Compound; Space group; Case; Theory; Remark; Result
zinc-blende ZnTe; -; Co at the Zn position, net spin 3 μB at charge 0 and 2 μB at charge -1; r²SCAN; such values missed their lab check; "full width at half maximum of the emission band at 0 K for electron capture at charge 0 0.11 eV; FWHM at 0 K of the luminescence from hole capture by a centre of charge -1 0.11 eV"
ZrB2; P6/mmm; Cr migration by the vacancy mechanism, on Zr's site, paired with a vacancy of Zr, rich limits set by the pure elements or spontaneous vacancies, ignoring other compounds; PBEsol on r2SCAN geometries; "the same calculation in r2SCAN missed its lab check; may not be converged with the cell's size; diffusion in real samples may be far faster"; "Zr-rich activation energy for diffusion via equilibrium vacancies 10.73 eV; B-rich activation energy for diffusion via equilibrium vacancies 7.49 eV"